Simulation summary

r²SCAN+rVV10//rev-vdW-DF2 run on IrCl₃ adsorbed on Si-terminated IrSi(011) (axes b < a < c) precovered with 8.3 I per nm², slab cell with a surface area of 1.57 nm² (remark: the same calculation in rev-vdW-DF2 missed its lab check on clean surfaces; the layer rearranges into a higher form than its reference, and a lower one may exist; it may split as it lands) finished: adsorption energy E_ads (negative = bound) = -2.65 eV
DFT (r2SCAN) run on antipolar orthorhombic Pbca HfO₂ with cation fractions of 6.25% barium and 6.25% molybdenum, σ = 0, single SQS configuration, Hf₂₈Ba₂Mo₂O₆₄ (remark: not checked against measurements) finished: min(apc, bpc, cpc) = 5.064 Å, intermediate pseudo-cubic cell parameter = 5.118 Å, longest edge of the pseudocubic cell = 5.255 Å
HSE06-D3(BJ)//r²SCAN+rVV10 run on InP(110) clean surface, reaction AlMe3 → AlMe2* + Me* (dissociative adsorption), in-plane supercell area 1.47 nm² (remark: not checked against measurements) finished: E_ads of the unreacted molecule (negative = bound) = -1.58 eV, reaction energy relative to the separated reactants = -1.52 eV, reaction energy for the lowest-energy site found, from separated reactants to product = -1.59 eV
rev-vdW-DF2//r²SCAN+rVV10 run on α-AlF3(01-12) at its fivefold site, reaction Al(OiPr)2* + F* + iPrOH(g) → Al(OiPr)3* + HF(g) at a top Al atom (originally bonded to 5 F), 1.92 nm² cell (remark: not checked against measurements; a state may be metastable) finished: reaction energy of ligand uptake = 0.72 eV
binary-encounter-Bethe (BEB) theory on G0W0 levels//ωB97X-D3(BJ) run on gaseous Zr(NH2)(NMe2)2, name: amidobis(dimethylamido)zirconium (remark: not checked against measurements) finished: Maxwellian EII rate coefficient at kT_e = 2 eV = 2.7e-15 m³/s, Maxwellian EII rate coefficient at kT_e = 3 eV = 1.2e-14 m³/s, Maxwellian EII rate coefficient at kT_e = 5 eV = 5.2e-14 m³/s, Maxwellian EII rate coefficient at kT_e = 10 eV = 2.2e-13 m³/s
hybrid DFT (HSE06) run on cubic Y₂O₃, Bi_Y, charge -3, spin 1/2, on the Y site with 6 O at a mean 2.28 Å, about C1 symmetry, nucleus: O with 3 Y at 2.13 to 2.37 Å and 1 Bi at 2.41 Å, 2.41 Å from the atom with the most spin (remark: this charge is never the stable one) finished: isotropic hyperfine interaction with the oxygen-17 nucleus = -21.2 MHz, ¹⁷O dipolar hyperfine coupling T (A∥ = a_iso + 2T) = -9.64 MHz, CQ(¹⁷O) = -2.53 MHz, quadrupole asymmetry parameter = 0.45, integrated spin magnetization in the atom's Voronoi volume = 0.078 electrons, atomic s spin population ρs (PAW sphere) = 0.003 electrons
DFT (r2SCAN) run on α-Al₂O₃, Ga_Al–Y_Al pair, charge -2, atom: Ga with 6 O at 2.00 to 2.57 Å, part of the defect finished: net Bader charge on Ga in the ground state = 0.87 e
r²SCAN+rVV10 run on zinc blende GaN co-doped with 8.33% Li and 16.7% Si on the cation sites, σ = 0, single SQS configuration, Ga₃₆Si₈Li₄N₄₈ finished: V/N_cation = 21.79 Å3
HSE06 on r²SCAN geometries run on a-InGaZnO (In:Ga:Zn = 3:2:1), O atom (bonded to 2 In and 2 Ga at 1.94 to 2.29 Å), sample 5, generated by quenching, no defect introduced (remark: such values missed their lab check; a learned potential made the glass) finished: C_Q (e²qQ/h) of ¹⁷O = -2.26 MHz
rev-vdW-DF2 run on AlH₂(CH₂CHCH₂)* dissociation to AlH₂* + CH₂CHCH₂* on NiAl(100)-Al (remark: this method missed its lab check; the saddle has no imaginary mode on a rigid slab; the barrier may be too low, as DFT didn't follow the whole path) finished: transition-state energy relative to the adsorbed reactant = 0.24 eV, apparent activation energy relative to the gas-phase reactant = -3.04 eV
rev-vdW-DF2 run on CH₂CH₂OH on Mo(110) with 10.7 preadsorbed CO per nm², slab cell with a surface area of 1.12 nm² finished: oxygen–hydrogen bond length in the adsorbate = 0.98 Å
LAK on r²SCAN geometries run on amorphous Ga-Zn oxide (Ga:Zn = 2:1), O atom (bonded to 3 Ga; 3.35 Å from the defect) at an O vacancy with one H 3.4 Å away (charge +1; as H on metal; the missing O was bonded to 2 Ga and 1 Zn; the metals nearest to the vacant site are Ga at 1.7 Å, Ga at 2.0 Å, Zn at 2.1 Å, Ga at 3.3 Å and Zn at 3.4 Å) (remark: such values missed their lab check; a learned potential made the glass) finished: C_Q (e²qQ/h) of ¹⁷O = 5.24 MHz